| Crystal | Case | Method | Remark | ¹⁷O isotropic hyperfine coupling constant [MHz] | Principal value of A(¹⁷O) with the smallest magnitude [MHz] | Intermediate-magnitude principal component of the oxygen-17 hyperfine interaction [MHz] | ¹⁷O hyperfine tensor eigenvalue of greatest magnitude [MHz] |
|---|---|---|---|---|---|---|---|
| amorphous InGaZnO4 | O atom (neighbours Ga at 1.87 Å (which has 3 O), Ga at 1.91 Å (4 O), In at 2.21 Å (5 O); 1.79 Å from the defect) at an O vacancy holding one H (charge 0; as H on metal; the missing O was bonded to 3 In and 1 Ga; nearest metals Ga at 1.7 Å, In at 2.0 Å, In at 2.3 Å, In at 2.5 Å and Ga at 3.4 Å) | LAK on r²SCAN geometries | not checked against measurements; a learned potential made the glass; this form is never the stable one in HSE06 | -74.0 | -64.7 | -65.3 | -92.1 |